Computed values

crystal  space group  theory  remark  result
TiMo<sub>2</sub>GaC<sub>2</sub>  P6<sub>3</sub>/mmc, #194  PET-OMAD-S (machine-learned potential)  -  stiffness matrix element C44 142.3 GPa; ν<sub>VRH</sub> 0.266; longitudinal wave speed c<sub>L</sub> in a polycrystal 6.869 km s⁻¹; v<sub>t</sub> (polycrystal) 3.878 km s⁻¹; Debye temperature from elastic constants 564.0 K
Ba<sub>2</sub>PbS<sub>3</sub>  P-3m1, #164  PET-OMat-S (machine-learned potential)  -  stiffness matrix element C44 33.23 GPa; ν<sub>VRH</sub> 0.268; longitudinal wave speed c<sub>L</sub> in a polycrystal 3.861 km s⁻¹; v<sub>t</sub> (polycrystal) 2.175 km s⁻¹; Debye temperature from elastic constants 228.3 K
HgPbS  P3m1, #156  DFT-PBEsol  -  stiffness matrix element C44 14.60 GPa; ν<sub>VRH</sub> 0.311; longitudinal wave speed c<sub>L</sub> in a polycrystal 2.155 km s⁻¹; v<sub>t</sub> (polycrystal) 1.130 km s⁻¹; Debye temperature from elastic constants 125.8 K
Sc<sub>2</sub>HfIr<sub>2</sub>  P-3m1, #164  PET-MAD-S 1.6 (machine-learned potential)  -  stiffness matrix element C44 59.74 GPa; ν<sub>VRH</sub> 0.339; longitudinal wave speed c<sub>L</sub> in a polycrystal 4.160 km s⁻¹; v<sub>t</sub> (polycrystal) 2.051 km s⁻¹; Debye temperature from elastic constants 253.3 K
Ag<sub>4</sub>Au<sub>4</sub>Ge  I4/mmm, #139  DFT-PBEsol  -  stiffness matrix element C44 39.84 GPa; ν<sub>VRH</sub> 0.407; longitudinal wave speed c<sub>L</sub> in a polycrystal 3.476 km s⁻¹; v<sub>t</sub> (polycrystal) 1.373 km s⁻¹; Debye temperature from elastic constants 180.8 K
Zr<sub>2</sub>TiGa  P4/mmm, #123  SevenNet-l3i5 (machine-learned potential)  -  stiffness matrix element C44 20.11 GPa; ν<sub>VRH</sub> 0.433; longitudinal wave speed c<sub>L</sub> in a polycrystal 4.444 km s⁻¹; v<sub>t</sub> (polycrystal) 1.528 km s⁻¹; Debye temperature from elastic constants 192.3 K
RuRhCdSn  F-43m, #216  DFT-PBEsol  -  stiffness matrix element C44 97.43 GPa; ν<sub>VRH</sub> 0.310; longitudinal wave speed c<sub>L</sub> in a polycrystal 5.102 km s⁻¹; v<sub>t</sub> (polycrystal) 2.675 km s⁻¹; Debye temperature from elastic constants 353.7 K
TaNbWMo  P4mm, #99  SevenNet-0 (machine-learned potential)  -  stiffness matrix element C44 33.33 GPa; ν<sub>VRH</sub> 0.424; longitudinal wave speed c<sub>L</sub> in a polycrystal 4.628 km s⁻¹; v<sub>t</sub> (polycrystal) 1.685 km s⁻¹; Debye temperature from elastic constants 221.4 K
Ca<sub>2</sub>Cu<sub>2</sub>PAs  P-6m2, #187  MACE-MPA-0 (machine-learned potential)  -  stiffness matrix element C44 36.88 GPa; ν<sub>VRH</sub> 0.248; longitudinal wave speed c<sub>L</sub> in a polycrystal 5.289 km s⁻¹; v<sub>t</sub> (polycrystal) 3.062 km s⁻¹; Debye temperature from elastic constants 376.0 K
FeCo4Mn  P3m1  SevenNet-l3i5 (machine-learned potential)  -  stiffness matrix element C44 98.34 GPa; ν<sub>VRH</sub> 0.225; longitudinal wave speed c<sub>L</sub> in a polycrystal 5.599 km s⁻¹; v<sub>t</sub> (polycrystal) 3.335 km s⁻¹; Debye temperature from elastic constants 501.9 K
AuAg<sub>2</sub>Sn  P3m1, #156  DFT-r2SCAN  -  stiffness matrix element C44 -7.42 GPa; ħω_p (directional average) 8.386 eV; ab-plane unscreened plasma frequency 8.831 eV; ω<sub>p</sub> ∥ c 7.415 eV; direction-averaged ρλ 9.426 10⁻¹⁶ Ω m²; ab-plane ρ × λ 8.398 10⁻¹⁶ Ω m²
BaIrRhO<sub>6</sub>  P312, #149  DFT-HSE06  -  stiffness matrix element C44 28.62 GPa; ν<sub>VRH</sub> 0.333; longitudinal wave speed c<sub>L</sub> in a polycrystal 4.700 km s⁻¹; v<sub>t</sub> (polycrystal) 2.352 km s⁻¹; Debye temperature from elastic constants 320.0 K
Mo<sub>2</sub>Ag<sub>2</sub>Cu  I4mm, #107  EAM (force field)  doubtful: it relaxed to a cell whose proportions differ from the given one's by over 8%  stiffness matrix element C44 60.11 GPa; ν<sub>VRH</sub> 0.364; longitudinal wave speed c<sub>L</sub> in a polycrystal 4.238 km s⁻¹; v<sub>t</sub> (polycrystal) 1.960 km s⁻¹; Debye temperature from elastic constants 258.5 K
Mo2NiSi2  P4/mbm  PET-OMat-S (machine-learned potential)  -  stiffness matrix element C44 121.8 GPa; ν<sub>VRH</sub> 0.305; longitudinal wave speed c<sub>L</sub> in a polycrystal 6.717 km s⁻¹; v<sub>t</sub> (polycrystal) 3.556 km s⁻¹; Debye temperature from elastic constants 497.7 K
MnCN2  P-6m2  DFT-PBEsol  -  stiffness matrix element C44 13.47 GPa; highest Gamma-point phonon wavenumber of the calculated cell 2175 1/cm; largest atomic spin magnetic moment 4.144 Bohr magnetons; ν<sub>VRH</sub> 0.354; longitudinal wave speed c<sub>L</sub> in a polycrystal 6.293 km s⁻¹; v<sub>t</sub> (polycrystal) 2.990 km s⁻¹
CoPt<sub>7</sub>  I4/mmm, #139  MACE-MPA-0 (machine-learned potential)  -  stiffness matrix element C44 90.34 GPa; ν<sub>VRH</sub> 0.368; longitudinal wave speed c<sub>L</sub> in a polycrystal 4.281 km s⁻¹; v<sub>t</sub> (polycrystal) 1.954 km s⁻¹; Debye temperature from elastic constants 264.6 K